Computed values

1. bare rutile TiO2(110), ordered monolayer of the amine C10H6F17N (R-NH2 → RNH2*, R = 1H,1H,2H,2H-perfluorodecyl): r2SCAN+rVV10 on rev-vdW-DF2 geometries (remark: this kind of calculation missed its lab check; sensitive to the slab's thickness) packing density with the lowest energy per molecule among 2.09, 2.61 and 3.49 2.09 molecules/nm²
2. a 6-atom Fe cluster on TiN(111), with a full layer of O in the places of the next N, lowest form found, unreacted with the surface: r2SCAN+rVV10 (remark: this method missed its lab check; a larger cell may hold a lower, longer shape; an idealized termination) energy cost of splitting off one atom as an isolated adatom 1.02 eV
3. hexagonal lanthanum oxide, Sr_{La}-F_{O} associate, charge 0, on the O site with 6 La at 2.73 Å, atom: O with 3 La at 2.33 to 2.42 Å and 1 Sr at 2.40 Å, 2.4 Å from the defect: r2SCAN ground-state Bader charge of O -1.38 e, defect-induced change in the Bader charge on oxygen -0.02 e
4. MgF2(110) facet, reaction Mg(CF3COO)2* → Mg vacancy + Mg(CF3COO)2(g) at a top Mg atom (originally bonded to 5 F), 1.58 nm² cell: HSE06-D3(BJ)//r2SCAN+rVV10 (remark: not checked against measurements; a state may be metastable) desorption energy (E_des) of the etch product 5.26 eV
5. amorphous In-Ga-Zn oxide (In:Ga:Zn = 1:3:6), H atom (neighbours In at 1.78 Å (which has 4 O); nearest O at 2.46 and 2.57 Å) at an O vacancy holding one H (charge -1; as H on metal; the missing O was bonded to 1 In, 1 Ga and 2 Zn; nearest metals Zn at 1.5 Å, Ga at 1.7 Å, Zn at 2.0 Å, In at 2.6 Å and Ga at 3.5 Å): HSE06 on r2SCAN geometries (remark: such values missed their lab check, which had only other elements; a learned potential made the glass; metals trap two of the electrons, and in HSE06 such forms are almost never as stable as charge +1) ²H QCC (C_Q) 0.054 MHz, ηQ 0.20
6. GaP (F-43m) with Mg on 3.12% of the Ga sites (7.7×10²⁰ cm⁻³), periodic array of neutral dopants, at the undoped r2SCAN lattice: r2SCAN (remark: not checked against measurements) mean linear eigenstrain of the cell 0.176 %, lattice strain Δa/a0 normalised by the number of dopant atoms per unit volume 2.29 Å3, calculated lattice-strain contribution to the doping-induced band gap change 0.009 eV
7. magnesium oxide (MgO), N_{O}, net spin 1 μB at charge +2 and 2 μB at charge +1: DD-r2SCAN (remark: one charge is never the lowest (negative U); one vibration describes it poorly; the carrier moves to other atoms on the way, and a lower barrier may exist; such barriers missed their lab check, and real ones can be far lower) classical activation energy for electron capture at charge +2, from the CC diagram 0.76 eV
8. the reaction BH3* → BH2* + H* on Ir(211) precovered with 1.6 hfac per nm², 1.82 nm² cell, hfac: hexafluoroacetylacetonate: rev-vdW-DF2 (remark: this method missed its lab check on clean surfaces' barriers; no saddle, as the path falls straight to the products; a reactant or product has no intact minimum; further bonds break past the saddle) Ea,app along the proposed path (gas-phase reactant as reference) -2.77 eV
9. saddle point for H migration into the Si-terminated (021) surface of ZrSi2, axes c < a < b, the most weakly bound atom of an adsorbed layer of 9.8 H atoms/nm² (6 per cell), with the others left on the surface, between its most stable site on the surface and that up to 2.58 Å deep: rev-vdW-DF2 Δz of H from the topmost clean-surface atoms (positive outward) -2.53 Å, d_min(H–Si) 1.73 Å, d_min(H–Zr) 1.92 Å, distance d_H–H to the nearest neighbouring H of the overlayer 3.67 Å, atoms-in-molecules (AIM) charge of hydrogen -0.50 e
10. tetragonal ordered Mg0.5Zn0.5Se (space group No. 115), Cr_{i}, an ordered alloy, in the growth that favours it most, with chemical potentials relative to the elements of 0 eV for Cr: r2SCAN+rVV10 with HSE06 band edges (remark: a lower state may be missing; the defect may not keep this charge in a larger cell; an unsure finite-size correction; not checked against measurements) formation energy (charge +4, Fermi level at VBM) -0.31 eV
11. monoclinic zirconia, O_{i}-Nb_{Zr} associate, charge -1, atom: Nb with 8 O at 1.94 to 2.48 Å, part of the defect: HSE06 ΔSCF on r2SCAN geometries (remark: such values missed their lab check, which had only other elements) Nb 3d BE shift referenced to the niobium-on-zirconium defect with charge +1 -0.76 eV
12. cubic ruthenium monosilicide (RuSi) (space group No. 221), vacancy-mediated migration of Os, on Ru's site, paired with a vacancy of Ru, rich limits set by the pure elements or spontaneous vacancies, ignoring other compounds: r2SCAN (remark: this method missed its lab check; sensitive to the numerical settings; diffusion in real samples may be far faster) Q with thermal equilibrium vacancies (Ru-rich limit) 5.69 eV, Q with thermal equilibrium vacancies (Si-rich limit) 5.42 eV
13. baddeleyite-type hafnium oxide, Ta_{Hf}-Sc_{Hf} associate, in its lowest form at each charge: HSE06 (remark: the supercell may bias an open shell's anisotropy; not checked against measurements) ∂E^f/∂ε_biax, (001) plane, tensile ε > 0, q = -1, EF = VBM 5 meV/%, strain coefficient of the formation energy for uniaxial stress along [100], tension positive, charge state q = -1, EF = VBM -36 meV/%
14. beta-Si3N4 (space group P63/m), Tc on Si's site, charge -2, spin 1/2, about C1 symmetry, nucleus: Si with 4 N at 1.64 to 1.77 Å, 2.94 Å from the atom with the most spin: HSE06 (remark: the isotropic part lacks core polarization) ²⁹Si isotropic hf coupling (Axx + Ayy + Azz)/3 -17.5 MHz, ²⁹Si dipolar hyperfine coupling T (A∥ = a_iso + 2T) -1.31 MHz
15. antiparallel bilayer of GaSe-type InS in AbbA AccA stacking, sites lettered from the bottom, anions in capitals: LDA (remark: not checked against measurements) energy referenced to the AbbA BaaB stacking configuration 72.32 meV per unit cell, interlayer gap Δz between the interfacial atomic planes 3.600 Å
16. hydroxylated α-cristobalite SiO2(101) with 4.9 single silanols per nm², etch step (*O)3SiF + HF(g) + NH3(g) → (*O)2SiF2 + *OH + NH3(g) (HF breaking the Si-O back bond, with NH3 as the proton's relay), 1.63 nm² cell: transition-state theory on ωB97M-V//r2SCAN+rVV10 (remark: r2SCAN+rVV10 missed its lab check on barriers; the products lie above the transition state) log10 k (k in s⁻¹) at 25 °C, starting from the adsorbed state -5.0, log10 k (k in s⁻¹) at 250 °C, starting from the adsorbed state 2.6, log10 k (k in s⁻¹) at 600 °C, starting from the adsorbed state 6.6
17. Si (space group Fd-3m), interstitial Mg at the 90° Shockley partial, Burgers vector 1/6⟨112⟩, line along ⟨110⟩, glide plane (111), core structure: glide set, with the single-period reconstruction, one defect per 15.4 Å of line: HSE06 on r2SCAN geometries (remark: the same calculation in r2SCAN missed its lab check; the clean core has a lower form, which was corrected for) defect–dislocation interaction energy, attraction counted as positive, Fermi energy 0.1 eV above the valence band edge 0.70 eV, defect–dislocation interaction energy, attraction counted as positive, Fermi energy 0.98 eV above the valence band edge 1.18 eV
18. PF3 adsorbed on a PtSi(011) slab (axes b < a < c), Si-terminated and precovered with 12.7 Pt per nm², 1.58 nm² cell: rev-vdW-DF2 (remark: the surface itself rearranges; the layer rearranges into a lower form than its reference; an adsorbed state may be short-lived; the layer has a lower arrangement that the search missed; the layer is metastable) Bader net charge Q_ads 0.14 e, adsorption-induced work function change 0.06 eV, maximum harmonic vibrational wavenumber of the adsorbate 832 cm-1
19. amorphous In-Zn-O with In:Zn = 1:5, Zn atom (with a share of the trapped electrons; neighbours O at 1.93, 2.00 and 2.05 Å; nearest metal Zn at 2.59 Å; 1.72 Å from the defect) at an O vacancy (charge 0; the missing O was bonded to 1 In and 3 Zn; nearest metals Zn at 1.7 Å, Zn at 1.7 Å, Zn at 1.7 Å, In at 2.5 Å and In at 3.4 Å): r2SCAN (remark: such values missed their lab check; a learned potential made the glass) ⁶⁷Zn quadrupolar coupling constant C_Q 16.4 MHz, ηQ 0.69
20. cubic diamond (Fd-3m) with 3.12% substitution of C by Ge (dopant density 5.5×10²¹ cm⁻³), periodic array of neutral dopants, at the undoped r2SCAN lattice: r2SCAN mean linear eigenstrain of the cell 2.096 %, lattice strain Δa/a0 normalised by the number of dopant atoms per unit volume 3.78 Å3
21. reaction Rh(C2H4)2(acac)* → Rh(C2H4)(acac)* + C2H4* on Rh(100), acac: acetylacetonate: optB88-vdW//rev-vdW-DF2 (remark: this method puts whole depositions too far uphill) reaction energy relative to isolated adsorbed species, without coadsorbate interactions -0.92 eV
22. hydrogenated silicon-rich silicon nitride (SRN, a-SiN:H, H atomic fraction 13%) represented by Si52N56H16, reaction Si-Si + NH3 → Si-NH2 + H-Si of one molecule with one Si-Si bond, at one 2.37 Å bond picked as typical, with the attacked Si bonded to 2 N and 2 Si, and the leaving Si to 1 H, 2 N and 1 Si at angles of 100°, 114° and 119° to the bond: r2SCAN on r2SCAN+rVV10 geometries (remark: barely checked against measurements; the glass is a bond-switching model; other bonds change too; probably about 0.2 eV too low, to judge by coupled cluster on molecules; the highest of 2 saddles; a higher saddle may lie on the way) TS energy (relative to the isolated molecule and bare glass) 3.09 eV, energy barrier relative to the most stable pre-reaction complex at the bond 3.43 eV
23. amorphous In-Ga-Zn oxide (In:Ga:Zn = 2:1:2), Ga atom (bonded to 4 O at 1.80 to 1.86 Å), defect-free, quenched sample 6: HSE06 on r2SCAN geometries (remark: such values missed their lab check; a learned potential made the glass) ⁷¹Ga QCC (C_Q) -16.7 MHz
24. cubic ordered Mg0.125Zn0.875Se (space group No. 216), Mo_{i}, an ordered alloy: r2SCAN with HSE06 band edges (remark: a lower state may be missing) zero-phonon line for hole capture in charge state +1 1.38 eV, Franck-Condon shift dFC for capture of a hole by a center of charge +1 0.29 eV, average phonon energy ⟨ħω⟩ for hole trapping at a defect of charge +1 24 meV, S (Huang–Rhys, lower bound) for h⁺ capture at q = +1 11.7, ΔEb (classical, nonradiative hole capture, q = +1) 1.05 eV, emission linewidth at room temperature for hole capture by the +1 charge state 0.30 eV
25. amorphous Ga-Zn-O with Ga:Zn = 1:1, Zn atom (bonded to 4 O; 3.23 Å from the defect) at an O vacancy (charge +2; the missing O was bonded to 2 Ga and 1 Zn; nearest metals Ga at 2.0 Å, Ga at 2.1 Å, Zn at 2.1 Å, Ga at 2.2 Å and Ga at 3.2 Å): LAK on r2SCAN geometries (remark: such values missed their lab check; a learned potential made the glass; includes a lasting rearrangement of the glass) ⁶⁷Zn quadrupolar coupling constant C_Q -22.6 MHz
26. the gas-phase ligand exchange Hf(N(CH3)2)4 + SiH(CH3)3 → HfH(N(CH3)2)3 + Si(CH3)3(N(CH3)2): ωB97M-V//ωB97X-D3(BJ) Eckart tunnelling factor κ at 100 °C for the highest TS 1, Eckart tunnelling factor κ at 200 °C for the highest TS 1, Eckart tunnelling factor κ at 300 °C for the highest TS 1, Eckart tunnelling factor κ at 400 °C for the highest TS 1
27. ZnO, layered hexagonal, buckling suppressed by constraint, Si dopant on 2.08% and compensating V_cation on 2.08% of cation sites, stress-free, one quasi-random Zn46SiO48 cell: r2SCAN+rVV10 Zn effective coordination number 4.4, mean bond length of zinc atoms 2.019 Å, Si effective coordination number 4.5, mean bond length of silicon atoms 1.725 Å, O effective coordination number 4.2, mean bond length of oxygen atoms 2.001 Å
28. a-La2O3/a-HfO2 interface with a nearby oxygen vacancy, 2.3 Å into the amorphous La2O3 from interface 1, at a site bonded to 4 La: HSE06 (remark: one site in one model) total spin magnetisation in charge state -2 0.00 μB, shortest La-La distance across the vacancy in charge state -2 3.61 Å, largest atomic Hirshfeld spin population, on La, charge state -2 0.10 μB
29. H at an O vacancy near the interface of HfO2/SiO2 on Si(001) (structural model 2), 0.8 Å into the amorphous SiO2 from interface 1, the upper (001) face of Si against SiO2: HSE06 (remark: one site in one model; not checked against measurements) passivation energy relative to H2 molecules (negative if exothermic) with the Fermi level at Si midgap 1.13 eV
30. the reaction H2O* + I* → HI* + OH* on Pt(111): optB88-vdW//rev-vdW-DF2 (remark: not checked against measurements) reaction energy relative to isolated adsorbed species, without coadsorbate interactions 2.12 eV
31. N on O's site with added H near the interface of amorphous Al2O3 on amorphous InGaZnO4, 2.7 Å into the amorphous Al2O3 from interface 1: r2SCAN (remark: one site in one model; a metastable level in HSE06; the glass itself may hold the carrier; the same calculation in HSE06 missed its lab check) (+1/0) charge transition level above the VBM of amorphous InGaZnO4 0.27 eV
32. cadmium telluride (CdTe), Ti_{Cd}, in its lowest form at each charge: DD-r2SCAN (remark: not checked against measurements) diagonal component of the isotropic elastic dipole tensor, P11 = P22 = P33 (charge state 0, positive for lattice expansion) -0.2 eV